DFT results

Compound & Space group & System & Theory & Calculated bandgap energy [eV] \\
\hline
Na2H2Cl3F & No. 6 & - & r2SCAN+D3(BJ)-ATM & 5.63 \\
Heusler FeCo2Ge & - & +0.8% uniaxial deformation along [111] & r²SCAN & 0.00 \\